Computed values

[LAK on r2SCAN geometries] ZnO (space group P63mc) doped with 2.6×10²¹ cm⁻³ Ga (6.25% of the Zn sublattice), periodically doped with neutral impurities, r2SCAN cell parameters from before doping, excluding SOC (remark: the same calculation in HSE06 missed its lab check): Fermi level position above the VBM = 3.028 eV, shift of the absorption edge to higher energy = 1.792 eV, optical effective mass of the conduction electrons = 0.577 m_e, bare plasma energy = 2.51 eV
[HSE06 on r2SCAN geometries] Si₃Ge (P-4m2) containing 1.5×10²¹ cm⁻³ of substitutional P_Si (4.17% of the Si sublattice), ordered alloy, periodic array of neutral dopants, site beside 4 Si, at the undoped r2SCAN lattice, site symmetry -42m, no spin-orbit coupling (remark: this method missed its lab check; another form is close in energy, and other methods may prefer it; the sampled k-points may miss some valleys): Fermi level position above the VBM = 1.438 eV, optical effective mass of the conduction electrons = 0.454 m_e, bare plasma energy = 2.14 eV